## AgAu3La3 [Imm2]
DFT (r2SCAN) results
principal EFG component V_zz at the Ag site: 12.8 ×10²¹ V/m²
η of the EFG at Ag: 0.47

## Cu12Ga3Mn [P4/mmm]
DFT (r2SCAN) results
principal EFG component V_zz at the Mn site: 0.99 ×10²¹ V/m²
η of the EFG at Mn: 0.00
absolute value of the nuclear quadrupole coupling constant of manganese: 7.92 MHz
highest NQR transition frequency for Mn: 2.38 MHz

## CdCs3H5 [I4/mcm]
DFT (r2SCAN) results
principal EFG component V_zz at the Cd site: -2.02 ×10²¹ V/m²
η of the EFG at Cd: 0.00

## Sr8RhZn2 [C2/m]
r2SCAN+rVV10 results
principal EFG component V_zz at the Rh site: -2.19 ×10²¹ V/m²
η of the EFG at Rh: 0.03
principal EFG component V_zz at the Zn site: -4.08 ×10²¹ V/m²
η of the EFG at Zn: 0.64
absolute value of the nuclear quadrupole coupling constant of zinc: 12.0 MHz
highest NQR transition frequency for Zn: 3.38 MHz

## BClO3Zn2 [R-3c]
DFT (r2SCAN) results
principal EFG component V_zz at the Cl site: 17.4 ×10²¹ V/m²
η of the EFG at Cl: 0.00
absolute value of the nuclear quadrupole coupling constant of chlorine: 34.3 MHz
highest NQR transition frequency for Cl: 17.2 MHz

## Cl6NaRhTl2 [Fm-3m]
r2SCAN+rVV10 results
principal EFG component V_zz at the Na site: 0.00 ×10²¹ V/m²
principal EFG component V_zz at the Tl site: 0.00 ×10²¹ V/m²
principal EFG component V_zz at the Rh site: 0.00 ×10²¹ V/m²
principal EFG component V_zz at the Cl site: 17.9 ×10²¹ V/m²
η of the EFG at Cl: 0.00
absolute value of the nuclear quadrupole coupling constant of chlorine: 35.4 MHz

## Ir3Zr [P63/mmc]
DFT (r2SCAN) results
principal EFG component V_zz at the Zr site: -1.60 ×10²¹ V/m²
η of the EFG at Zr: 0.00
absolute value of the nuclear quadrupole coupling constant of zirconium: 6.80 MHz
highest NQR transition frequency for Zr: 2.04 MHz

## LiBaLuS3 [Cmcm]
DFT (r2SCAN) results
principal EFG component V_zz at the Li site: -0.036 ×10²¹ V/m²
η of the EFG at Li: 0.05
absolute value of the nuclear quadrupole coupling constant of lithium: 0.035 MHz
highest NQR transition frequency for Li: 0.017 MHz
principal EFG component V_zz at the Ba site: 2.18 ×10²¹ V/m²
η of the EFG at Ba: 0.62

## CuIrSn2 [P-3m1]
DFT (r2SCAN) results
principal EFG component V_zz at the Cu site: -6.42 ×10²¹ V/m²
η of the EFG at Cu: 0.00
absolute value of the nuclear quadrupole coupling constant of copper: 34.1 MHz
highest NQR transition frequency for Cu: 17.1 MHz
principal EFG component V_zz at the Sn site: 9.96 ×10²¹ V/m²
η of the EFG at Sn: 0.00

## NiRhZn2 [P4/mmm]
DFT (r2SCAN) results
principal EFG component V_zz at the Ni site: 1.01 ×10²¹ V/m²
η of the EFG at Ni: 0.00
absolute value of the nuclear quadrupole coupling constant of nickel: 3.97 MHz
highest NQR transition frequency for Ni: 1.98 MHz
principal EFG component V_zz at the Rh site: -1.00 ×10²¹ V/m²
η of the EFG at Rh: 0.00

## ordered Ba0.25Sr0.25Ca0.5In [R-3m]
DFT (r2SCAN) results
principal EFG component V_zz at the Ba site: -0.20 ×10²¹ V/m²
η of the EFG at Ba: 0.00
absolute value of the nuclear quadrupole coupling constant of barium: 1.15 MHz
highest NQR transition frequency for Ba: 0.577 MHz
principal EFG component V_zz at the Sr site: -0.18 ×10²¹ V/m²
η of the EFG at Sr: 0.00

## AsSe2SiZr2 [P-4m2]
r2SCAN+rVV10 results
principal EFG component V_zz at the Zr site: 2.18 ×10²¹ V/m²
η of the EFG at Zr: 0.14
absolute value of the nuclear quadrupole coupling constant of zirconium: 9.29 MHz
highest NQR transition frequency for Zr: 2.78 MHz
principal EFG component V_zz at the Si site: -6.93 ×10²¹ V/m²
η of the EFG at Si: 0.00

## Fe2O9RuSr3 [P-3m1]
r2SCAN+U results
principal EFG component V_zz at the Fe site: -0.13 ×10²¹ V/m²
η of the EFG at Fe: 0.00
principal EFG component V_zz at the Ru site: -0.08 ×10²¹ V/m²
η of the EFG at Ru: 0.00
absolute value of the nuclear quadrupole coupling constant of ruthenium: 0.886 MHz
highest NQR transition frequency for Ru: 0.266 MHz

## MoO6Sr2Ta [Fm-3m]
r2SCAN+U results
principal EFG component V_zz at the O site: 2.05 ×10²¹ V/m²
η of the EFG at O: 0.11
absolute value of the nuclear quadrupole coupling constant of oxygen: 1.27 MHz
highest NQR transition frequency for O: 0.379 MHz

## C3LaW2Y [Cm]
DFT (r2SCAN) results
principal EFG component V_zz at the La site: -14.3 ×10²¹ V/m²
η of the EFG at La: 0.43
absolute value of the nuclear quadrupole coupling constant of lanthanum: 71.4 MHz
highest NQR transition frequency for La: 15.0 MHz
principal EFG component V_zz at the Y site: 4.09 ×10²¹ V/m²
η of the EFG at Y: 0.94

## BiNb6Te8 [P-3]
DFT (r2SCAN) results
principal EFG component V_zz at the Bi site: -28.6 ×10²¹ V/m²
η of the EFG at Bi: 0.00
absolute value of the nuclear quadrupole coupling constant of bismuth: 292 MHz
highest NQR transition frequency for Bi: 48.6 MHz
principal EFG component V_zz at the Nb site: -2.83 ×10²¹ V/m²
η of the EFG at Nb: 0.89

## Ra2HgSb2 [Ibam]
r2SCAN+rVV10 results
principal EFG component V_zz at the Ra site: 9.38 ×10²¹ V/m²
η of the EFG at Ra: 0.89
principal EFG component V_zz at the Sb site: -23.2 ×10²¹ V/m²
η of the EFG at Sb: 0.17
absolute value of the nuclear quadrupole coupling constant of antimony: 304 MHz
highest NQR transition frequency for Sb: 90.7 MHz

## C30H18F12N6P2RhS6 [C2/m]
r2SCAN+rVV10 results
principal EFG component V_zz at the Rh site: -8.71 ×10²¹ V/m²
η of the EFG at Rh: 0.08
principal EFG component V_zz at the P site: -0.169 ×10²¹ V/m²
η of the EFG at P: 0.56

## CdCl5InSr [C2/c]
r2SCAN+rVV10 results
principal EFG component V_zz at the Sr site: -4.24 ×10²¹ V/m²
η of the EFG at Sr: 0.33
absolute value of the nuclear quadrupole coupling constant of strontium: 31.3 MHz
highest NQR transition frequency for Sr: 5.16 MHz
principal EFG component V_zz at the Cd site: -4.75 ×10²¹ V/m²
η of the EFG at Cd: 0.37

## Mg3Ir4Sn [Pmmm]
DFT (r2SCAN) results
principal EFG component V_zz at the Sn site: 5.95 ×10²¹ V/m²
η of the EFG at Sn: 0.42

## YZr2N3 [P-3m1]
DFT (r2SCAN) results
principal EFG component V_zz at the Y site: -3.06 ×10²¹ V/m²
η of the EFG at Y: 0.00
principal EFG component V_zz at the Zr site: 0.56 ×10²¹ V/m²
η of the EFG at Zr: 0.00
absolute value of the nuclear quadrupole coupling constant of zirconium: 2.39 MHz
highest NQR transition frequency for Zr: 0.716 MHz

## C6H8IN3O2 [P-1]
r2SCAN+rVV10 results
principal EFG component V_zz at the I site: 108 ×10²¹ V/m²
η of the EFG at I: 0.06
absolute value of the nuclear quadrupole coupling constant of iodine: 1797 MHz
highest NQR transition frequency for I: 539 MHz

## BaGa2Zn2 [I4/mmm]
DFT (r2SCAN) results
principal EFG component V_zz at the Ba site: 4.14 ×10²¹ V/m²
η of the EFG at Ba: 0.00
absolute value of the nuclear quadrupole coupling constant of barium: 23.7 MHz
highest NQR transition frequency for Ba: 11.8 MHz
principal EFG component V_zz at the Zn site: -1.92 ×10²¹ V/m²
η of the EFG at Zn: 0.00

## Ge3LaTa [P63/mmc]
DFT (r2SCAN) results
principal EFG component V_zz at the La site: -0.27 ×10²¹ V/m²
η of the EFG at La: 0.00
absolute value of the nuclear quadrupole coupling constant of lanthanum: 1.36 MHz
highest NQR transition frequency for La: 0.291 MHz
principal EFG component V_zz at the Ta site: -17.4 ×10²¹ V/m²
η of the EFG at Ta: 0.00